Simulation summary

HSE06 run on zinc(II) oxide, substitutional As impurity at the Zn site (AsZn), 1/24 substitution (remark: doubtful: it includes the strain energy of another functional's geometry) finished: substitution energy = 3.73 eV
PBEsol run on InCuRhZr, (110)-oriented film, ~9 Å thick finished: DOS near E_F (about ±0.2 eV) = 0.708 states/eV per atom
PBEsol run on Al3Cu2Sc (P6/mmm) finished: DOS near E_F (about ±0.4 eV) = 0.309 states/eV per atom
HSE06 run on barium trisulfide (Aea2) finished: unit cell dimension a = 7.094 Å, length of lattice vector b = 8.556 Å, unit-cell parameter c = 7.619 Å, mass density = 3.354 g/cm³, mean nearest-neighbour distance = 2.336 Å, shortest interatomic distance = 2.068 Å; vs experiment: BaS3 (P-421m): density 3.94 g/cm³
r²SCAN+rVV10+SOC run on Pt2ZrSe4Te2 (Cm), two-dimensional crystal, 1 ML (remark: doubtful: it includes the strain energy of another functional's geometry) finished: formation energy = -0.61 eV atom⁻¹
HSE06 run on Ba3Ag4Sn2 (C2/m), (010) surface, 4.8 Å film (remark: doubtful: it includes the strain energy of another functional's geometry) finished: surface energy = 0.56 J/m2
PBEsol run on YbMgGe (Pnma) finished: DOS near E_F (about ±0.4 eV) = 4.772 states/eV per atom
r²SCAN+rVV10 run on Sn2As2Te5 (P-3m1), Cl substituting for Te (next to 3 As and 3 Sn), 1 in 20 finished: unit cell dimension a = 4.243 Å, unit-cell parameter c = 17.12 Å, average distance from the dopant site to its 6 nearest neighbors = 3.102 Å, ΔV/V (per-atom volumes) = -0.134 %